Calculated properties

At the GGA-PBEsol level, CdSiP2 [I-42d] (uniaxial strain ε = -1.6% along [110]) shows a volume per atom of 21 A^3/atom.